DFT results

La6Sb3P2Se [C2/m] was studied in r²SCAN+rVV10, where its electrons per atom (filled shells, La 5d) equals 2.0, its electrons per atom (filled shells, La 4f) equals 0.2, its band centre from the Fermi level (filled shells, La 4f) equals -1.84 eV, its electrons per atom (filled shells, Sb 5s) equals 1.5, its band centre from the Fermi level (filled shells, Sb 5s) equals -8.82 eV and its electrons per atom (filled shells, Sb 5p) equals 3.7.
Within DFT-r2SCAN, IrRuMgSb [F-43m] is found to have an electrons per atom (filled shells, Sb 5p) of 3.4 and a band centre from the Fermi level (filled shells, Sb 5p) of -5.88 eV.
Within DFT-r2SCAN, CuGd4LiO8 [Cmmm] is found to have an electrons per atom (filled shells, O 2p) of 4.9 and a band centre from the valence band top (filled shells, O 2p) of -2.11 eV.
Within r²SCAN+U, MnCoAgCl6 [P-31c] is found to have an electrons per atom (filled shells, Ag 4d) of 9.7, a band centre from the Fermi level (filled shells, Ag 4d) of -2.56 eV, an electrons per atom (filled shells, Co 3d) of 7.2, a band centre from the Fermi level (filled shells, Co 3d) of -3.57 eV, an electrons per atom (filled shells, Mn 3d) of 5.1 and a band centre from the Fermi level (filled shells, Mn 3d) of -3.56 eV.
Zn3Pd2La [P6/mmm] was studied in DFT-r2SCAN, where its electrons per atom (filled shells, Zn 3d) equals 10 and its band centre from the Fermi level (filled shells, Zn 3d) equals -7.41 eV.
Within DFT-r2SCAN, Pt2La3P4 [C2/m] is found to have an electrons per atom (filled shells, P 3p) of 3.5 and a band centre from the Fermi level (filled shells, P 3p) of -4.39 eV.
Sc8CTe3S3 [R-3m] was studied in DFT-r2SCAN, where its electrons per atom (filled shells, Te 5p) equals 4.7, its band centre from the Fermi level (filled shells, Te 5p) equals -3.99 eV, its electrons per atom (filled shells, S 3p) equals 4.7 and its band centre from the Fermi level (filled shells, S 3p) equals -5.60 eV.
Within DFT-r2SCAN, Al3Au4ScLa2 [P-4m2] is found to have an electrons per atom (filled shells, Au 5d) of 9.5, a band centre from the Fermi level (filled shells, Au 5d) of -5.33 eV, an electrons per atom (filled shells, Al 3p) of 2.4 and a band centre from the Fermi level (filled shells, Al 3p) of -2.73 eV.
Ni3MgLi3O8 [P1] was studied in r²SCAN+U, where its electrons per atom (filled shells, Ni 3d) equals 8.0, its band centre from the valence band top (filled shells, Ni 3d) equals -3.96 eV, its electrons per atom (filled shells, O 2p) equals 5.1 and its band centre from the valence band top (filled shells, O 2p) equals -3.08 eV.
Within DFT-r2SCAN, InNaGe2O6 [C2/c] is found to have an electrons per atom (filled shells, Ge 4p) of 1.0, a band centre from the valence band top (filled shells, Ge 4p) of -3.98 eV, an electrons per atom (filled shells, O 2p) of 5.0 and a band centre from the valence band top (filled shells, O 2p) of -2.28 eV.
Zn2CuLa3 [Cmmm] was studied in DFT-r2SCAN, where its electrons per atom (filled shells, La 5d) equals 2.6, its band centre from the Fermi level (filled shells, La 5d) equals -1.69 eV, its electrons per atom (filled shells, La 4f) equals 0.2, its band centre from the Fermi level (filled shells, La 4f) equals -1.13 eV, its electrons per atom (filled shells, Cu 3d) equals 9.7 and its band centre from the Fermi level (filled shells, Cu 3d) equals -3.03 eV.
UTiF6 [Immm] was studied in r²SCAN+U, where its electrons per atom (filled shells, U 6d) equals 0.9, its band centre from the valence band top (filled shells, U 6d) equals -7.38 eV, its electrons per atom (filled shells, U 5f) equals 3.2, its band centre from the valence band top (filled shells, U 5f) equals -0.12 eV, its electrons per atom (filled shells, Ti 3d) equals 1.9 and its band centre from the valence band top (filled shells, Ti 3d) equals -4.55 eV.
Zn5Ag4Nb [P4/mmm] was studied in DFT-r2SCAN, where its electrons per atom (filled shells, Nb 4d) equals 4.8, its band centre from the Fermi level (filled shells, Nb 4d) equals -1.98 eV, its electrons per atom (filled shells, Ag 4d) equals 9.9, its band centre from the Fermi level (filled shells, Ag 4d) equals -5.37 eV, its electrons per atom (filled shells, Zn 3d) equals 10 and its band centre from the Fermi level (filled shells, Zn 3d) equals -7.70 eV.
Within r²SCAN+rVV10, AuAsTe [Ima2] is found to have an electrons per atom (filled shells, Au 5d) of 9.5, a band centre from the Fermi level (filled shells, Au 5d) of -4.91 eV, an electrons per atom (filled shells, As 4s) of 1.9, a band centre from the Fermi level (filled shells, As 4s) of -10.92 eV, an electrons per atom (filled shells, As 4p) of 3.4 and a band centre from the Fermi level (filled shells, As 4p) of -3.51 eV.
Ca4Cu3Zn2P5 [P63/mmc] was studied in DFT-r2SCAN, where its electrons per atom (filled shells, Cu 3d) equals 9.8, its band centre from the valence band top (filled shells, Cu 3d) equals -3.80 eV, its electrons per atom (filled shells, Zn 3d) equals 10, its band centre from the valence band top (filled shells, Zn 3d) equals -8.33 eV, its electrons per atom (filled shells, P 3p) equals 4.8 and its band centre from the valence band top (filled shells, P 3p) equals -3.74 eV.
GaLaO3 [Imma] was studied in DFT-r2SCAN, where its electrons per atom (filled shells, La 5d) equals 1.1, its band centre from the valence band top (filled shells, La 5d) equals -2.25 eV, its electrons per atom (filled shells, La 4f) equals 0.2, its band centre from the valence band top (filled shells, La 4f) equals -1.48 eV, its electrons per atom (filled shells, Ga 4s) equals 0.5 and its band centre from the valence band top (filled shells, Ga 4s) equals -5.83 eV.
Within DFT-r2SCAN, GaCd2CuS4 [Cm] is found to have an electrons per atom (filled shells, Ga 4p) of 1.6, an electrons per atom (filled shells, S 3p) of 5.0 and a band centre from the valence band top (filled shells, S 3p) of -3.69 eV.
Within DFT-r2SCAN, Al4Au3Y2Si2 [Cmmm] is found to have an electrons per atom (filled shells, Y 4d) of 2.2, a band centre from the Fermi level (filled shells, Y 4d) of -2.50 eV, an electrons per atom (filled shells, Au 5d) of 9.5, a band centre from the Fermi level (filled shells, Au 5d) of -6.13 eV, an electrons per atom (filled shells, Al 3p) of 2.3 and a band centre from the Fermi level (filled shells, Al 3p) of -3.81 eV.
Ba8IrCu2 [C2/m] was studied in r²SCAN+rVV10, where its electrons per atom (filled shells, Ba 5p) equals 6.0, its band centre from the Fermi level (filled shells, Ba 5p) equals -14.36 eV, its electrons per atom (filled shells, Ir 5d) equals 8.8, its band centre from the Fermi level (filled shells, Ir 5d) equals -2.14 eV, its electrons per atom (filled shells, Cu 3d) equals 9.9 and its band centre from the Fermi level (filled shells, Cu 3d) equals -2.86 eV.
SnPdAgSe4 [Imma] was studied in DFT-r2SCAN, where its electrons per atom (filled shells, Sn 5p) equals 2.0, its electrons per atom (filled shells, Se 4p) equals 4.5 and its band centre from the Fermi level (filled shells, Se 4p) equals -3.45 eV.
Within DFT-r2SCAN, BiMg14Ca [Amm2] is found to have an electrons per atom (filled shells, Bi 6s) of 1.9, a band centre from the Fermi level (filled shells, Bi 6s) of -11.42 eV, an electrons per atom (filled shells, Bi 6p) of 4.7 and a band centre from the Fermi level (filled shells, Bi 6p) of -3.10 eV.
K2Mo2O5(C2O4)2·2H2O [P2_1/c] was studied in r²SCAN+U+rVV10, where its electrons per atom (filled shells, K 3p) equals 6.0, its band centre from the valence band top (filled shells, K 3p) equals -10.62 eV, its electrons per atom (filled shells, Mo 4d) equals 3.4, its band centre from the valence band top (filled shells, Mo 4d) equals -3.91 eV, its electrons per atom (filled shells, H 1s) equals 0.4 and its band centre from the valence band top (filled shells, H 1s) equals -7.09 eV.
Within DFT-r2SCAN, VCr2Te4 [C2/m] is found to have an electrons per atom (filled shells, Te 5p) of 4.5 and a band centre from the Fermi level (filled shells, Te 5p) of -3.18 eV.
Within DFT-r2SCAN, UCs2O2F4 [C2/m] is found to have an electrons per atom (filled shells, O 2p) of 4.5, a band centre from the valence band top (filled shells, O 2p) of -1.74 eV, an electrons per atom (filled shells, F 2p) of 5.5 and a band centre from the valence band top (filled shells, F 2p) of -2.38 eV.
Within DFT-r2SCAN, RuCoCaSi2 [I-4m2] is found to have an electrons per atom (filled shells, Co 3d) of 8.1, a band centre from the Fermi level (filled shells, Co 3d) of -1.58 eV, an electrons per atom (filled shells, Ru 4d) of 7.7, a band centre from the Fermi level (filled shells, Ru 4d) of -2.71 eV, an electrons per atom (filled shells, Si 3p) of 3.0 and a band centre from the Fermi level (filled shells, Si 3p) of -3.38 eV.
BiAu2Ag5 [Immm] was studied in DFT-r2SCAN, where its electrons per atom (filled shells, Bi 6p) equals 3.4 and its band centre from the Fermi level (filled shells, Bi 6p) equals -3.50 eV.
Within DFT-r2SCAN, NdOBr [P4/nmm] is found to have an electrons per atom (filled shells, Nd 5d) of 1.3, a band centre from the valence band top (filled shells, Nd 5d) of -2.16 eV, an electrons per atom (filled shells, O 2p) of 4.8, a band centre from the valence band top (filled shells, O 2p) of -1.61 eV, an electrons per atom (filled shells, Br 4p) of 5.5 and a band centre from the valence band top (filled shells, Br 4p) of -1.37 eV.
Within DFT-r2SCAN, PtPdCaSr [Amm2] is found to have an electrons per atom (filled shells, Pd 4d) of 9.7, a band centre from the Fermi level (filled shells, Pd 4d) of -2.30 eV, an electrons per atom (filled shells, Pt 5d) of 9.5 and a band centre from the Fermi level (filled shells, Pt 5d) of -2.28 eV.
CuRuLa4 [C2/c] was studied in DFT-r2SCAN, where its electrons per atom (filled shells, Cu 3d) equals 9.6 and its band centre from the Fermi level (filled shells, Cu 3d) equals -3.31 eV.
CsTbP4O12 [P21] was studied in DFT-r2SCAN, where its electrons per atom (filled shells, O 2p) equals 5.0 and its band centre from the valence band top (filled shells, O 2p) equals -2.75 eV.
ZnCo4Ge2 [R-3m] was studied in DFT-r2SCAN, where its electrons per atom (filled shells, Ge 4p) equals 3.2 and its band centre from the Fermi level (filled shells, Ge 4p) equals -4.23 eV.
UCa4N4 [C2/m] was studied in DFT-r2SCAN, where its electrons per atom (filled shells, U 6d) equals 2.0, its band centre from the valence band top (filled shells, U 6d) equals -3.23 eV, its electrons per atom (filled shells, U 5f) equals 2.7, its band centre from the valence band top (filled shells, U 5f) equals -1.36 eV, its electrons per atom (filled shells, N 2p) equals 4.4 and its band centre from the valence band top (filled shells, N 2p) equals -2.42 eV.